DFT results

DFT-r2SCAN gives a (10-11) slab of Sr3NiPtO6 [R-3c] a surface energy of 1.3 J/m2.
r2SCANh predicts that AlGeTe [R-3m] has a computed band gap of 1.4 eV.
DFT-r2SCAN gives Hf2Nb3Si4 [P41212] a magnetic moment of 0.0 μB/atom.
DFT-r2SCAN predicts that Sc5AsS4 [C2/m] has a shear modulus of 61 GPa and a Young's modulus of 152 GPa.